## Fe<sub>4</sub>GeO<sub>8</sub> (0001) surface in P6<sub>3</sub>mc, no. 186
r2SCAN results
remark: may be polar
surface energy γ: 0.96 J/m²